- monoclinic Nb2 Pt1 Te6 (C2/m, No. 12): r²SCAN+rVV10 G 22 GPa, elastic modulus (E) 56 GPa
- tetragonal Hg1 Mg1 S2 (I-42d, No. 122): r²SCAN+rVV10 G 17 GPa, elastic modulus (E) 46 GPa
- ScSbS3 (P21/m): r²SCAN+D4 G 19 GPa, elastic modulus (E) 47 GPa
- rhombohedral Mg3 Pd3 Zn2 (R3m, No. 160): r²SCAN G 27 GPa, elastic modulus (E) 75 GPa